Simulation summary

[DFT (r2SCAN)] CaZrZn in I4/mmm: reflectivity at 450 nm = 50 %, reflectivity at 550 nm = 62 %, reflectivity at 633 nm = 60 %, reflectivity at 650 nm = 61 %
[DFT (r2SCAN)] Mg2ZrAl in P4/mmm: reflectivity at 450 nm = 48 %, reflectivity at 550 nm = 50 %, reflectivity at 633 nm = 54 %, reflectivity at 650 nm = 53 %
[DFT (r2SCAN)] La2ON in R-3m: reflectivity at 450 nm = 11 %, reflectivity at 550 nm = 1 %, reflectivity at 633 nm = 72 %, reflectivity at 650 nm = 78 %
[DFT (r2SCAN)] SrIr4Sn6 in I-42m: reflectivity at 450 nm = 47 %, reflectivity at 550 nm = 50 %, reflectivity at 633 nm = 43 %, reflectivity at 650 nm = 42 %